First-principles data

We ran r²SCAN+rVV10 on the band of the symmetric C-H stretch of CH3 bonded to Ga (2 modes per cell) at the reacting site after the step Hf-O-H* + GaMe3 → Hf-O-GaMe2* + CH4 (earlier: HfCl4 binds at O-H and loses Cl as HCl, then H2O replaces the grafted group's Cl with OH, releasing HCl (three times)) on hydroxylated (101) face of α-cristobalite SiO2 with 4.9 OH nm⁻² present as single silanols (1.6 nm² supercell) (remark: not checked against measurements; the product may have lower forms) and found that its IR band intensity per simulation cell (electric field along the surface normal) is 12 km/mol.